{"compound": "SnSi5C4Ge2", "space_group": "P3m1, #156", "system": "N-on-C substitution (site 4 of 4), 1 in 12", "method": "DFT-PBE", "unit cell dimension a [Å]": 3.408, "length of lattice vector c [Å]": 17.38, "average distance from the dopant site to its 4 nearest neighbors [Å]": 2.040, "lattice volume change on a per-atom basis [%]": 0.280}
{"compound": "InAlPAs", "space_group": "R3m, #160", "system": "S-on-P substitution, under +3% of biaxial strain in the (0001) plane (on the ordered crystal's own axes), 1 in 7", "method": "DFT-PBEsol", "unit cell dimension a [Å]": 4.195, "length of lattice vector c [Å]": 19.74, "average distance from the dopant site to its 4 nearest neighbors [Å]": 2.597, "lattice volume change on a per-atom basis [%]": 0.002}